Calculated properties

Pb2LaIrO6 [R-3] / GGA-PBE (remark: doubtful) / net spin moment: 0.14 Bohr magnetons per atom
ordered Hg<sub>0.5</sub>Cd<sub>0.5</sub>S<sub>0.5</sub>Te<sub>0.5</sub> [P3m1] / LDA / lowest optical-branch frequency at the BZ center (negative for an imaginary mode): 22.01 cm^-1
potassium trisulfide (K<sub>2</sub>S<sub>3</sub>) [Pnma] / GGA-PBE / calculated energy band gap: 1.24 eV
Mg3Cd4HgSe8 [Pm], +2% biaxial strain in the (010) plane / LDA / hole effective mass (harmonic mean over directions): 0.224 mₑ / total energy per atom referenced to zero strain: 4.584 meV/atom / average of the two in-plane principal stresses (tension taken as positive): 1.494 GPa